Computed values

We ran r2SCAN on an O atom (bonded to 1 In, 2 Ga and 1 Zn at 1.85 to 2.34 Å) in InGaZnO$_4$ (amorphous, low density, 5.24 g/cm³) (sample 3, generated by quenching, no defect introduced) (remark: such values missed their lab check; a learned potential made the glass) and found that its quadrupole coupling C_Q of ¹⁷O is 3.38 MHz and its field-gradient asymmetry η is 0.61.

We ran LAK on r2SCAN geometries on an O atom (bonded to 1 In and 2 Ga; to 1 In, 2 Ga and 1 Zn without the defect; 3.79 Å from the defect) at an O vacancy (charge 0; the missing O was bonded to 1 In and 2 Ga; nearest metals In at 1.6 Å, Ga at 1.7 Å, Ga at 2.9 Å, In at 3.1 Å and Zn at 3.4 Å) in non-crystalline In–Ga–Zn oxide with [In]:[Ga]:[Zn] = 1:2:1 (remark: such values missed their lab check; a learned potential made the glass; includes a lasting rearrangement of the glass) and found that its quadrupole coupling C_Q of ¹⁷O is 4.62 MHz.